Hf$_{4}$Ti$_{2}$OsRu in P4/mmm by SCAN (remark: doubtful: it includes the strain energy of another functional's geometry) -> energy of mixing from Hf2TiRu and Hf2TiOs in the P4/mmm structure -2.837 meV/atom
Hf$_{8}$Ti$_{4}$Os$_{3}$Ru in I4/mmm by r2SCAN (remark: doubtful: the cell and its end members may not have kept one structure) -> energy of mixing from Hf2TiRu and Hf2TiOs in the P4/mmm structure -0.815 meV/atom